DFT results

RPBE predicts that Si diffusing along a symmetric Σ5 (210)[001] tilt boundary in BCC tungsten (remark: the same calculation in r2SCAN missed its lab check; may depend on the cell's width) has an energy change on segregation from the lowest-energy site in bulk W (negative if energetically favourable) of -2.14 eV. PBEsol predicts that Zr diffusing along the Σ11 (113)[1-10] STGB of fcc Al (remark: the same calculation in r2SCAN missed its lab check) has an activation energy for migration of the Zr–vacancy pair on Al sites along [1-10] of 0.86 eV and an activation energy for migration of the Zr–vacancy pair on Al sites along [33-2] of 1.40 eV. rev-vdW-DF2 predicts that the band of the C-C stretch of CH bonded to two C (the 2nd highest in wavenumber of 4 such; one mode per cell) at the reacting site after the step aniline → NHPh* + H* (aniline dissociates at a bond to H) on clean (0001) surface of cobalt (computational cell 0.8 nm² in area) (remark: such values missed their lab check in r2SCAN+rVV10; the product may have lower forms) has a harmonic frequency of 1331 cm⁻¹. HSE06 (partly with r2SCAN force constants) + T-matrix and Boltzmann transport gives an interstitial boron atom in wurtzite BeO (P6<sub>3</sub>mc) (direction-averaged, q = +3, n<sub>def</sub> = 1e20 cm⁻³, carrier-phonon scattering not included) (remark: the same calculation in r2SCAN missed its lab check on dopants that give free carriers; the defect's scattering is probably a little low) a k<sub>L</sub> (T = 300 K, boundary scattering length 20 nm) of 38.7 W/m-K, a k<sub>L</sub> (T = 300 K, boundary scattering length 100 nm) of 75.0 W/m-K and a k<sub>L</sub> (T = 300 K, boundary scattering length 1000 nm) of 118 W/m-K.